Ni7Zn6Ge2 [Fd-3m] was studied in r2SCAN, where its imaginary part of the interband dielectric function at 0.5 eV equals 110, its imaginary part of the interband dielectric function at 0.75 eV equals 75, its imaginary part of the interband dielectric function at 1 eV equals 39, its imaginary part of the interband dielectric function at 1.25 eV equals 20, its imaginary part of the interband dielectric function at 1.5 eV equals 14 and its imaginary part of the interband dielectric function at 2 eV equals 11.
In1 Pt1 Rh1 Y1 [F-43m] was studied in r2SCAN, where its imaginary part of the interband dielectric function at 3 eV equals 9.8 and its imaginary part of the interband dielectric function at 5 eV equals 7.5.
Within r2SCAN, Ca1 Rh2 Si2 Sr1 [P4mm] is found to have an imaginary part of the interband dielectric function at 3 eV of 8.1 and an imaginary part of the interband dielectric function at 5 eV of 4.6.
Within r2SCAN, Ag1 Mg4 Sr1 Zn2 [R-3m] is found to have an imaginary part of the interband dielectric function at 3 eV of 6.3 and an imaginary part of the interband dielectric function at 5 eV of 1.7.
Within r2SCAN, TiPdAgIn [F-43m] is found to have an imaginary part of the interband dielectric function at 0.5 eV of 31, an imaginary part of the interband dielectric function at 0.75 eV of 33, an imaginary part of the interband dielectric function at 1 eV of 42, an imaginary part of the interband dielectric function at 1.25 eV of 25, an imaginary part of the interband dielectric function at 1.5 eV of 16 and an imaginary part of the interband dielectric function at 2 eV of 13.
Co3 Ru1 Sb8 [P2/m] was studied in r2SCAN, where its imaginary part of the interband dielectric function at 0.5 eV equals 5.7, its imaginary part of the interband dielectric function at 0.75 eV equals 9.1, its imaginary part of the interband dielectric function at 1 eV equals 9.5, its imaginary part of the interband dielectric function at 1.25 eV equals 10, its imaginary part of the interband dielectric function at 1.5 eV equals 11 and its imaginary part of the interband dielectric function at 2 eV equals 19.
Within r2SCAN, Ca3 Ga4 Sc1 [P4/mmm] is found to have an imaginary part of the interband dielectric function at 3 eV of 10 and an imaginary part of the interband dielectric function at 5 eV of 5.7.
Within r2SCAN, Ba2Ag2Au [C2/m] is found to have an imaginary part of the interband dielectric function at 3 eV of 4.8 and an imaginary part of the interband dielectric function at 5 eV of 4.0.
B2 YZn [Pm-3m] was studied in r2SCAN, where its imaginary part of the interband dielectric function at 3 eV equals 13 and its imaginary part of the interband dielectric function at 5 eV equals 4.3.
Al4 Ca2 Ge1 Pt3 [P-4m2] was studied in r2SCAN, where its imaginary part of the interband dielectric function at 0.5 eV equals 79, its imaginary part of the interband dielectric function at 0.75 eV equals 44, its imaginary part of the interband dielectric function at 1 eV equals 33, its imaginary part of the interband dielectric function at 1.25 eV equals 28, its imaginary part of the interband dielectric function at 1.5 eV equals 20 and its imaginary part of the interband dielectric function at 2 eV equals 20.
Ga1 La2 Mg1 [P4/mmm] was studied in r2SCAN, where its imaginary part of the interband dielectric function at 0.5 eV equals 26, its imaginary part of the interband dielectric function at 0.75 eV equals 18, its imaginary part of the interband dielectric function at 1 eV equals 36, its imaginary part of the interband dielectric function at 1.25 eV equals 42, its imaginary part of the interband dielectric function at 1.5 eV equals 34 and its imaginary part of the interband dielectric function at 2 eV equals 23.
Ge1 Rh1 Zr1 [P-62m] was studied in r2SCAN, where its imaginary part of the interband dielectric function at 3 eV equals 18 and its imaginary part of the interband dielectric function at 5 eV equals 9.7.